DFT results

NaIrTe2 (#194) (under biaxial strain of -1.5% in the (0001) plane) was studied in GGA-PBEsol, where its energy relative to the unstrained structure equals 4.576 meV per atom and its ⟨σ∥⟩ (tension positive) equals -1.915 GPa.
Within GGA-PBEsol, BaMgZrSe4 (#125) (under biaxial strain of +1.6% in the (001) plane) is found to have an energy relative to the unstrained structure of 2.524 meV per atom and a ⟨σ∥⟩ (tension positive) of 0.794 GPa.
Within rVV10, tetragonal PtS (+1% axial strain in the [100] direction) is found to have an energy relative to the unstrained structure of 0.856 meV per atom and a longitudinal stress in uniaxial tension (+) or compression (−) of 1.426 GPa.
Within GGA-PBEsol, CaGe4O9 (#5) (under biaxial strain of -0.5% in the (010) plane) is found to have an energy relative to the unstrained structure of 0.396 meV per atom and a ⟨σ∥⟩ (tension positive) of -1.049 GPa.
Ni8Sn (I4/mmm) (-1.5% biaxial strain in the (001) plane) was studied in SevenNet-l3i5 (machine-learned potential), where its energy relative to the unstrained structure equals 3.390 meV per atom and its ⟨σ∥⟩ (tension positive) equals -3.197 GPa.
CdZnSeTe (#25) (under biaxial strain of +1% in the (001) plane) was studied in SOGGA, where its energy relative to the unstrained structure equals 0.788 meV per atom and its ⟨σ∥⟩ (tension positive) equals 0.523 GPa.
Within GGA-PBEsol, Cs2RbMg3H9 (#166) (-2% axial strain in the [11-20] direction) is found to have an energy relative to the unstrained structure of 0.957 meV per atom and a longitudinal stress in uniaxial tension (+) or compression (−) of -0.995 GPa.
rocksalt SnTe (under biaxial strain of +2% in the (111) plane) was studied in PET-OMat-S (machine-learned potential), where its energy relative to the unstrained structure equals 3.904 meV per atom and its ⟨σ∥⟩ (tension positive) equals 0.883 GPa.
Within PET-OMAD-S (machine-learned potential), Bi2Ti4O11 (C2/m) (-1% uniaxial strain along [010]) is found to have an energy relative to the unstrained structure of 0.926 meV per atom and a longitudinal stress in uniaxial tension (+) or compression (−) of -2.383 GPa.
Within DFT-LDA, Sn3S4Se2 (#12) (-1.5% axial strain in the [010] direction) is found to have an energy relative to the unstrained structure of 1.885 meV per atom and a longitudinal stress in uniaxial tension (+) or compression (−) of -1.790 GPa.
Ag3AuTeSe (#146) (under biaxial strain of +1.6% in the (0001) plane) was studied in revTPSS, where its energy relative to the unstrained structure equals 3.136 meV per atom and its ⟨σ∥⟩ (tension positive) equals 1.381 GPa.
GaAl2As3 (#119) (under biaxial strain of +1.2% in the (110) plane) was studied in GGA-PBEsol, where its energy relative to the unstrained structure equals 2.119 meV per atom and its ⟨σ∥⟩ (tension positive) equals 1.261 GPa.
ZrSi2C3 (#44) ((100) biaxial strain, ε∥ = -3.6%, ε⊥ = 0) was studied in r²SCAN-L, where its energy relative to the unstrained structure equals 52.62 meV per atom and its ⟨σ∥⟩ (tension positive) equals -20.37 GPa.
Within MACE-MPA-0 (machine-learned potential), Ta2NbAsP2 (Amm2) (-3% uniaxial strain along [001], other dimensions held) is found to have an energy relative to the unstrained structure of 15.38 meV per atom and a longitudinal stress in uniaxial tension (+) or compression (−) of -10.81 GPa.
MgTe (R-3m) (+1% biaxial strain in the (0001) plane, other dimensions held) was studied in rev-vdW-DF2, where its energy relative to the unstrained structure equals 1.576 meV per atom and its ⟨σ∥⟩ (tension positive) equals 0.747 GPa.
Within GGA-PBEsol, CuAu-ordered GaAlN2 (+2.25% shear, axes [100] and [001]) is found to have an energy relative to the unstrained structure of 2.804 meV per atom and a stress in shear of 3.671 GPa.
Within GGA-PBEsol, zincblende InN ((110) biaxial strain, ε∥ = -4.5%, ε⊥ = 0) is found to have an energy relative to the unstrained structure of 67.47 meV per atom and a ⟨σ∥⟩ (tension positive) of -16.89 GPa.
Within HISS+SOC, Hg4Zn3Se2Te5 (#160) (under biaxial strain of +2.4% in the (11-20) plane) is found to have an energy relative to the unstrained structure of 9.926 meV per atom and a ⟨σ∥⟩ (tension positive) of 2.156 GPa.
Within GFN1-xTB (tight binding), Ag2HgBr2I2 (#1) (under biaxial strain of +1.5% in the (010) plane) is found to have an energy relative to the unstrained structure of 0.868 meV per atom and a ⟨σ∥⟩ (tension positive) of 0.260 GPa.
Within GGA-PBEsol, ScGaAl2N4 (#6) (under biaxial strain of -1.5% in the (100) plane) is found to have an energy relative to the unstrained structure of 5.597 meV per atom and a ⟨σ∥⟩ (tension positive) of -5.234 GPa.
Within PET-OMAD-S (machine-learned potential), Mg2ScPd3 (#123) (-1.5% axial strain in the [110] direction) is found to have an energy relative to the unstrained structure of 0.710 meV per atom and a longitudinal stress in uniaxial tension (+) or compression (−) of -0.877 GPa.
B3N2P (#44) (under biaxial strain of +3.6% in the (100) plane) was studied in GGA-PBEsol, where its energy relative to the unstrained structure equals 42.31 meV per atom and its ⟨σ∥⟩ (tension positive) equals 23.18 GPa.
Within PET-OMAD-S (machine-learned potential), HfNiP (#187) (under biaxial strain of +1.2% in the (0001) plane) is found to have an energy relative to the unstrained structure of 4.409 meV per atom and a ⟨σ∥⟩ (tension positive) of 4.221 GPa.
Hf2Sn (#65) ((100) biaxial strain, ε∥ = +2%, ε⊥ = 0) was studied in PET-OMat-S (machine-learned potential), where its energy relative to the unstrained structure equals 11.39 meV per atom and its ⟨σ∥⟩ (tension positive) equals 3.999 GPa.
alpha-PbO2-type GeO2 (under biaxial strain of -0.75% in the (001) plane) was studied in GGA-PBEsol, where its energy relative to the unstrained structure equals 1.444 meV per atom and its ⟨σ∥⟩ (tension positive) equals -3.380 GPa.
BeTe (#216) (under biaxial strain of +1.5% in the (111) plane) was studied in GFN1-xTB (tight binding), where its energy relative to the unstrained structure equals 6.180 meV per atom and its ⟨σ∥⟩ (tension positive) equals 3.016 GPa.
Within GGA-PBEsol, IrPS (P213) (+2.4% uniaxial strain along [001]) is found to have an energy relative to the unstrained structure of 11.07 meV per atom and a longitudinal stress in uniaxial tension (+) or compression (−) of 9.744 GPa.
Within r2SCAN meta-GGA, chalcopyrite CuAlSe2 (+1.5% axial strain in the [110] direction) is found to have an energy relative to the unstrained structure of 1.263 meV per atom and a longitudinal stress in uniaxial tension (+) or compression (−) of 1.241 GPa.
Ba2ZnWO6 (Fm-3m) (+3.6% biaxial strain in the (110) plane, other dimensions held) was studied in PET-OMAD-S (machine-learned potential), where its energy relative to the unstrained structure equals 30.59 meV per atom and its ⟨σ∥⟩ (tension positive) equals 9.308 GPa.
Within DFT-LDA, Al2BP2As (#119) (under biaxial strain of -0.8% in the (001) plane) is found to have an energy relative to the unstrained structure of 1.294 meV per atom and a ⟨σ∥⟩ (tension positive) of -1.388 GPa.
Within GGA-PBEsol, RbSnInBr4Cl2 (C2) (-1.6% biaxial strain in the (001) plane) is found to have an energy relative to the unstrained structure of 1.324 meV per atom and a ⟨σ∥⟩ (tension positive) of -0.358 GPa.
Within r²SCAN+D4, AlPS4 (#82) ((001) biaxial strain, ε∥ = -3%, ε⊥ = 0) is found to have an energy relative to the unstrained structure of 8.067 meV per atom and a ⟨σ∥⟩ (tension positive) of -2.032 GPa.